When Ge-doped polar orthorhombic Hf<sub>0.5</sub>Zr<sub>0.5</sub>O<sub>2</sub> (Pca2₁) with Ge on 6.25% of cation sites ((111) film, 0% biaxial strain, Hf<sub>15</sub>Zr<sub>15</sub>Ge<sub>2</sub>O<sub>64</sub> SQS cell, homogeneous polarization switching with polar and spacer layers interchanged) is calculated with r²SCAN (remark: the same calculation in r2SCAN+rVV10 missed its lab check; another path to the same state is lower; real films switch at far lower fields), the intrinsic coercive field from the path's steepest slope (forward) is 7.0 MV/cm and the intrinsic coercive field from the path's steepest slope (backward) is 7.7 MV/cm.

We ran LDA on cation-deficient wurtzite AlN with 4.17% of cation sites vacant to compensate Zr on 12.5% of cation sites (σ = 0, Al<sub>40</sub>Zr<sub>6</sub>N<sub>48</sub> SQS (one configuration), homogeneous P reversal, wurtzite → h-BN-like → inverted wurtzite) (remark: the same calculation in r2SCAN+rVV10 missed its lab check; real films switch at far lower fields) and found that its intrinsic coercive field from the path's steepest slope (forward) is 17.1 MV/cm and its intrinsic coercive field from the path's steepest slope (backward) is 16.7 MV/cm.

When Yb-doped wurtzite GaN with Yb on 25% of cation sites (σ = 0, Ga<sub>36</sub>Yb<sub>12</sub>N<sub>48</sub> SQS (one configuration), homogeneous P reversal, wurtzite → h-BN-like → inverted wurtzite) is calculated with r²SCAN (remark: the same calculation in r2SCAN+rVV10 missed its lab check; real films switch at far lower fields), the intrinsic coercive field from the path's steepest slope (forward) is 27.8 MV/cm and the intrinsic coercive field from the path's steepest slope (backward) is 26.3 MV/cm.

When Y-doped wurtzite Al<sub>0.83</sub>Sc<sub>0.17</sub>N with Y on 12.5% of cation sites (σ = 0, Al<sub>34</sub>Sc<sub>8</sub>Y<sub>6</sub>N<sub>48</sub> SQS (one configuration), homogeneous P reversal, wurtzite → h-BN-like → inverted wurtzite) is calculated with LDA (remark: the same calculation in r2SCAN+rVV10 missed its lab check; real films switch at far lower fields), the intrinsic coercive field from the path's steepest slope (forward) is 13.8 MV/cm and the intrinsic coercive field from the path's steepest slope (backward) is 15.4 MV/cm.

We ran LDA on polar orthorhombic (Pca21) ZrO2 with In on 12.5% of the cation sites and Nb on 12.5% of the cation sites (stress-free, one quasi-random Zr24In4Nb4O64 cell, uniform polarization reversal through the tetragonal structure) (remark: the same calculation in r2SCAN+rVV10 missed its lab check; real films switch at far lower fields) and found that its intrinsic coercive field from the path's steepest slope (forward) is 8.5 MV/cm and its intrinsic coercive field from the path's steepest slope (backward) is 9.9 MV/cm.

We ran r²SCAN on Sc-doped wurtzite AlN with Sc on 25% of cation sites (uniform switching path through layered-hexagonal, (0001) film, ε<sub>biax</sub> = 0%, one quasirandom Al<sub>36</sub>Sc<sub>12</sub>N<sub>48</sub> cell) (remark: the same calculation in r2SCAN+rVV10 missed its lab check; real films switch at far lower fields) and found that its intrinsic coercive field from the path's steepest slope (forward) is 27.8 MV/cm and its intrinsic coercive field from the path's steepest slope (backward) is 27.3 MV/cm.

When vacancy-compensated Mg-doped Pca2₁ HfO<sub>2</sub>, Mg on 3.12% of cation sites and vacancies on 1.56% of O sites ((111) film, +2% biaxial strain, Hf<sub>31</sub>MgO<sub>63</sub> SQS cell, homogeneous polarization switching with polar and spacer layers interchanged) is calculated with GGA-PBEsol (remark: the same calculation in r2SCAN+rVV10 missed its lab check; another path to the same state is lower; real films switch at far lower fields), the intrinsic coercive field from the path's steepest slope (forward) is 14.0 MV/cm and the intrinsic coercive field from the path's steepest slope (backward) is 11.8 MV/cm.

When vacancy-compensated Al-doped Pca2₁ HfO<sub>2</sub>, Al on 6.25% of cation sites and vacancies on 1.56% of O sites ((001) film, -1% biaxial strain, Hf<sub>30</sub>Al<sub>2</sub>O<sub>63</sub> SQS cell, homogeneous polarization switching with polar and spacer layers interchanged) is calculated with r²SCAN+rVV10 (remark: this method missed its lab check; real films switch at far lower fields), the intrinsic coercive field from the path's steepest slope (forward) is 11.6 MV/cm and the intrinsic coercive field from the path's steepest slope (backward) is 9.1 MV/cm.

We ran r²SCAN+rVV10 on polar orthorhombic (Pca21) ZrO2 with Sr on 3.12% of the cation sites and compensating vacancies on 1.56% of the O sites ((111) film at +2% biaxial strain, one quasi-random Zr31SrO63 cell, uniform polarization reversal with the polar and spacer layers swapping roles) (remark: this method missed its lab check; real films switch at far lower fields) and found that its intrinsic coercive field from the path's steepest slope (forward) is 5.8 MV/cm and its intrinsic coercive field from the path's steepest slope (backward) is 6.0 MV/cm.

We ran LDA on (Mg, Ti)-codoped w-AlN with Mg on 4.17% and Ti on 4.17% of cation sites (σ = 0, Al<sub>44</sub>Mg<sub>2</sub>Ti<sub>2</sub>N<sub>48</sub> SQS (one configuration), homogeneous P reversal, wurtzite → h-BN-like → inverted wurtzite) (remark: the same calculation in r2SCAN+rVV10 missed its lab check; real films switch at far lower fields) and found that its intrinsic coercive field from the path's steepest slope (forward) is 23.4 MV/cm and its intrinsic coercive field from the path's steepest slope (backward) is 23.1 MV/cm.

When hexagonal wurtzite GaN ((0001) film, 0% biaxial strain, homogeneous polarization switching via the h-BN-like structure) is calculated with r²SCAN (remark: the same calculation in r2SCAN+rVV10 missed its lab check; real films switch at far lower fields), the intrinsic coercive field from the path's steepest slope (forward) is 46.9 MV/cm and the intrinsic coercive field from the path's steepest slope (backward) is 46.9 MV/cm.

We ran LDA on La-doped wurtzite Al<sub>0.75</sub>Sc<sub>0.25</sub>N with La on 12.5% of cation sites (σ = 0, Al<sub>30</sub>Sc<sub>12</sub>La<sub>6</sub>N<sub>48</sub> SQS (one configuration), homogeneous P reversal, wurtzite → h-BN-like → inverted wurtzite) (remark: the same calculation in r2SCAN+rVV10 missed its lab check; real films switch at far lower fields) and found that its intrinsic coercive field from the path's steepest slope (forward) is 17.2 MV/cm and its intrinsic coercive field from the path's steepest slope (backward) is 21.3 MV/cm.